Computed values

one N2 molecule on free-standing monolayer 1H-MoS2 with a vacancy of one Mo and all its six S neighbours was studied in r2SCAN+rVV10 (remark: r2SCAN+rVV10 missed its lab check on the few such cases measured; the molecule can also react with the sheet), where its energy of the physisorbed state relative to the separated adsorbate and surface equals -0.133 eV. Within RPBE//r2SCAN+rVV10, the reaction GaCl(g) → GaCl* (adsorption of a growth species) on clean InN(000-1)-2×2 with In adatoms (1.30 nm² cell) (remark: not checked against measurements; a bond of the slab itself opens) is found to have a reaction energy for adsorption (negative if exothermic) of -2.27 eV. atomic B on the Al-terminated γ-TiAl(110) surface (indices of the four-atom cell, 1.5 B atoms/nm², most stable site) was studied in rev-vdW-DF2 (remark: this method missed its lab check on pure metals), where its B chemisorption energy (gas ref. BH3 − 3/2 H2, exothermic negative) equals -0.37 eV. Within BEEF-vdW on rescaled rev-vdW-DF2 geometries, S* on Si-terminated Mo3Si(110) (S areal density 1.5 nm⁻², minimum-energy site) (remark: the same calculation in rev-vdW-DF2 missed its lab check on pure metals) is found to have a S adsorption energy E_ads referenced to gas-phase H2S minus H2 (negative values are exothermic) of -1.69 eV. one Ne atom on free-standing monolayer 1H-MoTe2 with one Te vacancy in the upper face was studied in HSE06-D3(BJ) on r2SCAN+rVV10 geometries (remark: r2SCAN+rVV10 missed its lab check on the few such cases measured), where its signed depth of the upper-side physisorption well (negative if bound) equals -0.058 eV.